| crystal | symmetry | case | theory | remark | result |
|---|---|---|---|---|---|
| tetragonal AuNi₂Pt₃ | No. 123 | - | SevenNet-0 (machine-learned potential) | - | bulk modulus 199 GPa |
| rhombohedral Be₃MgS₂Te₂ | No. 160 | - | DFT (r2SCAN) | - | lowest optical phonon at the zone centre (negative if imaginary) 37.85 cm⁻¹ |
| orthorhombic Li₂GeSe₃ | No. 44 | - | DFT (PBEsol) | - | lowest optical phonon at the zone centre (negative if imaginary) 41.48 cm⁻¹ |
| rhombohedral RhNaTe₂ | No. 166 | - | DFT (r2SCAN) | without LO-TO splitting | top optical phonon 198 cm⁻¹ |
| MgHf2Ti | P4/mmm | - | DFT (PBEsol) | - | energy of formation 0.04 eV per atom |
| monoclinic Al₂H₅F | No. 5 | - | GW (G₀W₀@PBEsol) | - | calculated band gap 5.31 eV |
| monoclinic Ga₂In₂P₂SbAs | No. 3 | - | TPSS | - | volume 26.2 Å³ per atom |
| monoclinic AgNi₄Sb | No. 12 | - | DFT (r2SCAN) | without LO-TO splitting | top optical phonon 246 cm⁻¹ |
| cubic Pt₂Nb | No. 227 | - | hybrid DFT (HSE06) | - | lowest optical phonon at the zone centre (negative if imaginary) -69.03 cm⁻¹ |
| rhombohedral In₂Sc₃La₂N₇ | No. 160 | - | DFT (PBEsol) | doubtful | mean electronic relative permittivity 11.37; long-wavelength refractive index (mean over directions) 3.372 |
| hexagonal Ru₃CaB₂ | No. 191 | - | DFT (PBEsol) | - | elastic constant C33 367.5 GPa; elastic constant C44 126.4 GPa; Drude plasma energy (mean over directions) 4.979 eV; Drude plasma energy (in the basal plane) 3.877 eV; Drude plasma energy (along c) 6.656 eV; resistivity times mean free path, ρλ (mean over directions) 7.304 10⁻¹⁶ Ω m² |
| monoclinic AuPd | No. 12 | - | HSE12s | without LO-TO splitting | top optical phonon 186 cm⁻¹ |
| rhombohedral CdHf₂C | No. 160 | - | PET-OMAD-S (machine-learned potential) | - | volume 17.2 Å³ per atom |
| orthorhombic ordered Sr₀.₅Ca₀.₅Ag | No. 38 | - | vdW-DF-cx | - | calculated band gap 0.00 eV |
| tetragonal Pd₂Ge | No. 139 | - | DFT (r2SCAN) | - | resistivity times mean free path, ρλ (in the basal plane) 16.11 10⁻¹⁶ Ω m²; resistivity times mean free path, ρλ (along c) 7.001 10⁻¹⁶ Ω m²; energy relative to the P-62m structure 81.08 meV/atom |
| tetragonal InK₂H₅ | No. 123 | - | LDA (VWN) | - | calculated smallest direct gap 1.179 eV |
| rhombohedral Zr₃Si₃N₈ | No. 166 | - | GLLB-SC | - | hole mass (harmonic mean over directions) 0.673 m_e |
| monoclinic AlGaB₂N₄ | No. 8 | (100) in-plane biaxial strain of -2.4% | HSE06+BSE | - | refractive index at 589 nm with excitons 2.285 |
| B2PAs | P-4m2 | at 12 GPa | DFT (PBEsol) | doubtful | mean electronic relative permittivity 9.619; long-wavelength refractive index (mean over directions) 3.101 |
| rhombohedral SnScO₂ | No. 166 | - | DFT (PBEsol) | - | bulk modulus 126 GPa |
| rhombohedral ordered TiGa₀.₅Al₁.₅ | No. 166 | - | PET-MAD-S 1.6 (machine-learned potential) | - | lowest optical phonon at the zone centre (negative if imaginary) 85.10 cm⁻¹ |
| YMnIr2Al | I-4m2 | - | AM05 | not the ground state | volume 17.3 Å³ per atom |
| B2Ga2Al3Sb7 | R3m | - | PBEsol0 | - | calculated band gap 0.75 eV |
| tetragonal Zn₂Rh₃Mo | No. 123 | - | DFT-LDA | - | density of states within about 0.2 eV of the Fermi level 0.627 states/eV per atom |